{"formula": "WMoTe₄", "sg": "Pmn2₁", "case": "2D slab, 4L", "xc": "r2SCAN", "remark": "doubtful: it includes the strain energy of another functional's geometry", "cleavage energy Ecl [J/m2]": -0.09}
{"formula": "(010) GeSi₃ surface", "sg": "Pmc2₁", "case": "20.1 Å thick hydrogen-passivated film", "xc": "SCAN", "remark": "doubtful: it includes the strain energy of another functional's geometry", "surface energy γ relative to the bulk crystal and gas-phase H₂ [J/m2]": 0.225}
{"formula": "In₃GaSb₄", "sg": "Cm", "xc": "PBE", "formation energy per atom [eV per atom]": -0.12}
{"formula": "TaMo", "sg": "Cmmm", "case": "(100) surface, 9.6 Å film", "xc": "r2SCAN", "remark": "doubtful: it includes the strain energy of another functional's geometry", "surface energy σ [J/m2]": 3.46}
{"formula": "AgAu₄In₅", "sg": "Pm", "xc": "PET-MAD-S 1.6 (machine-learned potential)", "cell volume per atom [Å³/atom]": 22.1}
{"formula": "(100) MgHgZnTe₃ surface", "sg": "Imm2", "case": "6.7 Å thick", "xc": "HSE06@PBE", "CBM depth below vacuum [eV]": 3.55}
{"formula": "(010) Cd₂ZnTe₃ surface", "sg": "Imm2", "case": "13.5 Å thick", "xc": "RPBE", "surface energy σ [J/m2]": 0.17}
{"formula": "Li2TaNbO6", "sg": "R3", "xc": "HSE06@PBE", "calculated energy band gap [eV]": 5.46}